Calculated properties

When Ba4AlSb4 (P42/nmc) is calculated with r²SCAN+rVV10, the nearest-neighbour Al–Sb distance is 2.71 angstrom and the nearest-neighbour Ba–Al distance is 3.44 angstrom. We ran DFT-r2SCAN on Ba₅AuZn₄ (P4/mmm) and found that its volume-normalised absorption cross-section of a small spherical particle in water over 400–700 nm is 42 μm²/μm³ and its volume-normalised absorption cross-section of a small spherical particle in water over 700–1350 nm is 8.6 μm²/μm³. We ran DFT-r2SCAN on Ag₂AsS₂ (Pc) and found that its avg. Bader vol. (Ag) is 20.4 Å^3, its avg. Bader vol. (As) is 20.2 Å^3 and its avg. Bader vol. (S) is 23.2 Å^3. We ran DFT-r2SCAN on MgFeAs (P4/nmm) and found that its L* is 72, its a* value is -1, its b* (CIELAB color) is 5 and its C* value in CIELAB color space is 5.